First-principles data

the Si-Si + S complex at a regular bond near the Si4O5N2/Si(001) interface (a-Si4O5N2 side of interface 2, d = 0.1 Å) was studied in TASK (remark: one site in one model; a metastable level in HSE06; the passivant doesn't stay bonded at the defect; includes a wider rearrangement of the stack; the same calculation in HSE06 missed its lab check), where its Fermi energy relative to the Si VBM at which charge states -1 and -2 are equally stable equals 0.91 eV.
Within r²SCAN, Ag on Cd's site in zinc-blende CdTe (F-43m) (net spin 1 μB at charge 0 and 0 μB at charge -1) (remark: depends on the cell's size; from an extrapolated curve; such barriers missed their lab check, and real ones can be far lower) is found to have a classical barrier for hole capture at charge state -1 (configuration-coordinate diagram) of 0.03 eV.
Within r2SCAN+rVV10, the reaction Ge-O + HCl → Ge-Cl + H-O of one molecule with one Ge-O bond in amorphous GeO2 (at one 1.75 Å bond picked for a low transition state, with the attacked Ge bonded to 4 O, and the leaving O to 2 Ge at an angle of 128° to the bond, in the product) (remark: a learned potential made the glass) is found to have a distance between the attacked Ge and the leaving O of 3.68 angstrom, a distance between the attacked Ge and the Cl of the molecule of 2.09 angstrom, a r(Cl_mol···H_transferred) of 4.08 angstrom and a distance d(O–H) between the leaving and transferred atoms of 0.97 angstrom.
Within r2SCAN+rVV10//rev-vdW-DF2, WOF4* → WF4* + O* on Si-terminated tetragonal WSi2(112) with 14.5 preadsorbed Si atoms/nm² (slab cell with a surface area of 1.24 nm²) (remark: the same calculation in rev-vdW-DF2 missed its lab check on clean surfaces' barriers; the search may have missed a lower arrangement of the layer; only an estimate, as no saddle converged; the clean surface's value is doubtful) is found to have an E_TS(covered) − E_TS(clean), both relative to the gas phase of -1.17 eV.
An isolated [110] wire in vacuum, 1.21 nm in diameter, of cubic OsAl (No. 221) (36 atoms per unit cell, composition Al18Os18) was studied in r²SCAN (remark: magnetic here, unlike the bulk, perhaps spuriously), where its average bond length change upon relaxation from the ideal cut equals -1.1 % and its maximum transverse internuclear separation d_max in the wire equals 10.9 angstrom.
Interstitial Cu in zinc-blende GaSb (F-43m) (charge +1, no free-carrier scattering, 1e20 defects/cm³, 300 K, relaxation-time approximation) was studied in PBEsol (partly with r2SCAN force constants) + T-matrix and Boltzmann transport (remark: the same calculation in r2SCAN missed its lab check on dopants that give free carriers; the defect's scattering is probably a little low; the host's gap nearly or wholly closes in this functional), where its phonon frequency at 50% thermal conductivity accumulation equals 0.96 THz and its MFP below which phonons contribute 50% of the lattice thermal conductivity equals 430 nm.
An O atom (neighbours In at 2.07 Å (which has 5 O), In at 2.23 Å (6 O), In at 2.27 Å (6 O), In at 2.39 Å (5 O); 2.26 Å from the defect) at an O vacancy (charge +2; the missing O was bonded to 3 In and 1 Ga; nearest metals In at 2.2 Å, In at 2.3 Å, Ga at 2.4 Å, In at 2.5 Å and In at 3.3 Å) in amorphous In-Ga-Zn oxide (In:Ga:Zn = 2:1:1) (1 eV broadening, energy scale calibrated to ZnO's measured peak) was studied in LAK with a full core hole on r2SCAN geometries (remark: such values missed their lab check; a learned potential made the glass), where its O K-edge absorption onset at a cross section of 0.25 Mb equals 531.19 eV, its absorption-weighted mean photon energy ⟨E⟩ at the O K edge from 528 to 548 eV equals 538.17 eV, its O K-edge XAS peak position (1st of 2 peaks) equals 532.6 eV and its absorption peak position E_peak at the O K edge (peak 2 of 2) equals 540.8 eV.
One impact of a neutral 25 eV Ar atom on bare Al(111) (incident along the normal, aimed at a point 0.1 Å from the highest Al atom, on a line that passes 0.10 Å from Al at the top and 1.54 Å from Al 2.5 Å below the top, slab at 0 K) was studied in r2SCAN+rVV10 on r2SCAN geometries (remark: not checked against measurements; one trajectory, not a mean), where its total-energy difference, final state (relaxed slab, departed species at rest) minus initial state (undisturbed slab, free projectile) equals 3.23 eV.